Computed values

According to r2SCAN+rVV10, the reaction SiH3CH3(g) → SiH2CH3* + H* (dissociative adsorption) at two neighbouring rebonded atoms at a step's foot (bare Si and bare Si) on stepped Si(001)-(2×1) with rebonded SB steps, H-terminated except at the reaction site (slab model with a 4.73 nm² lateral cell) has a bond distance of the new Si-Si bond in the product state of 2.34 Å and a H-Si internuclear distance across the new bond in the optimized product structure of 1.49 Å.